DFT results

formula  symmetry  case  functional  remark  result
Zn2SbTi3O8  R-3m, No. 166  -  PET-OMat-S (machine-learned potential)  -  shear modulus (Hill average) 56.86 GPa; Young's modulus (Hill average) 148.7 GPa; elastic constant C11 182.7 GPa; elastic constant C12 80.94 GPa; elastic constant C13 96.56 GPa; elastic constant C33 271.9 GPa
ZnIrF6  R-3  -  DFT (PBEsol)  -  net moment 0.12 μB per atom
KAgCl3  R-3c  started as R3c  DFT (PBEsol)  -  refractive index at 589 nm 0.813; extinction coefficient at 589 nm 0.903; refractive index at 193 nm 1.794; extinction coefficient at 193 nm 0.398
Cs2HfI3Cl3  Fmm2, No. 42  -  hybrid DFT (HSE06)  doubtful: two programs disagree under PBEsol  volume 41.7 Å³ per atom
PdPt5  C2/m, No. 12  pressurized to 7.5 GPa  MACE-MPA-0 (machine-learned potential)  -  volume 15.2 Å³ per atom
RuRhCo2Al4  I4/mmm, No. 139  biaxial ε_∥ = +0.75%, (001) plane  SevenNet-l3i5 (machine-learned potential)  -  volume 12.7 Å³ per atom
Li8SnSiO8  Amm2, No. 38  -  DFT (PBEsol)  -  volume 9.8 Å³ per atom
CoAl2  Fm-3m, No. 225  -  MACE-MPA-0 (machine-learned potential)  -  shear modulus (Hill average) 45.80 GPa; Young's modulus (Hill average) 120.6 GPa; elastic constant C11 167.8 GPa; elastic constant C12 79.92 GPa; elastic constant C44 47.09 GPa; Poisson's ratio (Hill average) 0.316
IrPtCo3Al5  P4mm, No. 99  -  MACE-MPA-0 (machine-learned potential)  -  elastic constant C44 110.3 GPa; Poisson's ratio (Hill average) 0.312; longitudinal speed of sound in a polycrystal 5.926 km/s; transverse speed of sound in a polycrystal 3.096 km/s; elastic Debye temperature 442.8 K
PtTa2S4Se2  C2/m, No. 12  -1.2% strain applied along the [010] axis  rev-vdW-DF2  -  density of states within about 0.2 eV of the Fermi level 0.158 states/eV per atom; energy relative to the unstrained cell 1.582 meV/atom; uniaxial stress, positive in tension -1.961 GPa
LiLaO2  P4/nmm  -  DFT (r2SCAN)  -  calculated smallest direct gap 1.900 eV
MnAu14Sn  P4/mmm  -  r2SCAN+rVV10  doubtful: it includes the strain energy of another functional's geometry  energy of formation -0.04 eV per atom